First-principles data

| Compound | Space group | Case | Theory | Result | experiment |
|---|---|---|---|---|---|
| Fe2 Hf2 In1 | P4/mbm, tetragonal | - | PBEsol+SOC | density of states within about 0.2 eV of the Fermi level 0.867 states/eV per atom; largest spin moment on one atom 1.498 μB; largest orbital moment on one atom, in size 0.068 μB | - |
| Cu2 Ir1 Mn3 Si6 | C2/m, monoclinic | - | SevenNet-0 (machine-learned potential) | energy of formation -0.24 eV/atom | - |
| Au1 Cu3 Pd1 | C2/c, monoclinic | - | r²SCAN+rVV10 | volume 13.2 Å³/atom | - |
| Al3 Cu2 Ni1 Sc3 | P-62m, hexagonal | - | AM05 | volume 16.0 Å³/atom | - |
| Ca1 S2 Sc1 | R-3m, rhombohedral | - | DFT-PBEsol | elastic Debye temperature 515.3 K | - |
| Cu2 Rb2 S4 Ti1 | P42/mcm, tetragonal | - | DFT (r2SCAN) | hole mass (harmonic mean over directions) 0.932 m_e | - |
| F6 Zn1 Zr1 | P-31c, trigonal | - | DFT-PBEsol | calculated band gap 5.96 eV | - |
| Be2 Cd6 Se5 Te3 | P3m1, trigonal | - | GAM | energy of formation -0.28 eV/atom | - |
| Ga2 Hf1 Mg2 Rh2 Zr1 | Fmm2, orthorhombic | - | DFT-PBEsol | density of states within about 0.4 eV of the Fermi level 0.473 states/eV per atom | - |
| Zr2SnSe6 | P-31m | - | optB88-vdW | volume 26.2 Å³/atom | - |
| antifluorite Mg2Ge | - | - | HSE06@PBE | calculated smallest direct gap 1.710 eV | smallest direct gap = 1.6 eV (fluorite, Γ15 to Γ1 transition, from optical spectra) |
| C4S6 | P21/c | -3% biaxial strain in the (010) plane, other dimensions held | r²SCAN+D3(BJ) | calculated band gap 1.72 eV | - |